{"compound": "Sc₂CuSe", "space_group": "P2₁/m", "system": "point defect S_Se, 1 in every 8 substituted", "method": "BEEF-vdW", "remark": "doubtful: it includes the strain energy of another functional's geometry", "substitution energy E_sub [eV]": -0.7}
{"compound": "TiNbMoS₆", "system": "isolated sheet", "method": "SCAN", "remark": "doubtful: the average over energy may be far from the value at the Fermi level itself, and can even change the other way", "D(E) averaged from about 0.4 eV below to about 0.4 eV above E_F [states/eV per atom]": 0.599}
{"compound": "Ga₄PAsSb₂", "space_group": "Pmm2", "system": "point defect Ga_P⁰, 32-atom supercell, elemental reference states", "method": "HSE06 hybrid DFT", "remark": "doubtful: it includes the strain energy of another functional's geometry", "formation energy [eV]": 2.0}
{"compound": "Y₄Rh₂Au", "space_group": "R3̄m", "system": "(101̄1)-oriented surface, t_film = 8.2 Å", "method": "r2SCAN meta-GGA", "D(E) averaged from about 0.2 eV below to about 0.2 eV above E_F [states/eV per atom]": 0.903}
{"compound": "Cd₃SSeTe", "space_group": "P6₃mc", "system": "(101̄0)-oriented surface, t_film = 3.8 Å", "method": "r2SCAN meta-GGA", "ionization potential (IP) [eV]": 5.4}
{"compound": "ZrNi₄In", "space_group": "F4̄3m", "system": "point defect Pd_Ni, 1 in every 16 substituted", "method": "GGA-PBEsol", "D(E) averaged from about 0.4 eV below to about 0.4 eV above E_F [states/eV per atom]": 0.825}
{"compound": "Lu2SnTe", "space_group": "I-42d", "method": "HSE06 hybrid DFT", "calculated band-gap energy [eV]": 0.8}
{"compound": "Li₂HfCl₆", "system": "isolated sheet", "method": "HSE06 hybrid DFT", "cell length a [Å]": 6.378, "thickness excluding van der Waals radii [Å]": 2.767}
{"compound": "ScCoSn₄", "space_group": "Fmmm", "system": "point defect V_Sn⁰ (site 1 of 2), 24-atom supercell, elemental reference states", "method": "r2SCAN meta-GGA", "formation energy [eV]": 1.1}
{"compound": "Ti2TeSe6", "space_group": "C2/m", "method": "r2SCAN+D3(BJ)", "cell length a [Å]": 16.41, "length of lattice vector b [Å]": 3.675, "cell length c [Å]": 7.546, "ρ_calc [g/cm3]": 5.246, "average distance from each atom to its closest neighbor [Å]": 2.571, "angle β between the conventional lattice vectors a and c [deg]": 104.0}
{"compound": "CdZn₄S₄Se", "space_group": "I4̄m2", "method": "HSE06 hybrid DFT", "ΔE_f [eV atom⁻¹]": -0.9}
{"compound": "Zr4Cu2Au2AlGa3", "space_group": "Cmm2", "method": "MACE-MPA-0 (machine-learned potential)", "G_VRH [GPa]": 39.08, "VRH-averaged elastic modulus E [GPa]": 103.9, "highest Γ-point phonon frequency of the simulation cell [cm^-1]": 263.1, "E_mix (ref. Zr₄Au₄AlGa₃ and Zr₄Cu₄AlGa₃, both P4̄3m) [meV atom⁻¹]": 6.649, "Poisson's ratio (Voigt–Reuss–Hill average)": 0.329, "polycrystalline longitudinal elastic wave velocity v_l [km s⁻¹]": 4.404}